With vdW-DF2, we obtain for the OH adsorption complex on fully NH-terminated TiN(111), the NH sitting in the following N layer positions (coverage 1.08 per nm², intact) (remark: an idealized termination; a bond of the surface opens) a d_min(O_ads-Ti_surf) of 1.85 Å.

With optB88-vdW, we obtain for Ti(OMe)4 adsorbed on bare C54-TiSi2(001) (coverage 0.64 per nm², intact) (remark: the thin slab distorts; the surface is metastable, as it has a lower form; a bond of the surface opens) a d_min(O_ads-Ti_surf) of 1.97 Å.

Calculations on WOCl4 adsorbate on a hydroxylated TiO2(001) anatase surface with a terminal OH coverage of 4.7 per nm² (coverage 0.78 per nm², intact) with r²SCAN+rVV10 (remark: the real surface's reconstruction is left out) yield a d_min(O_ads-Ti_surf) of 2.48 Å, a d_min(Cl_ads-Ti_surf) of 2.48 Å, a d_min(W_ads-O_surf) of 1.93 Å, a min. d(H···Cl), H-bond with surface O-H as the donor of 2.43 Å, a largest change in W-Cl bond length on adsorption of 0.314 Å and a largest change in W-O bond length on adsorption of 0.049 Å.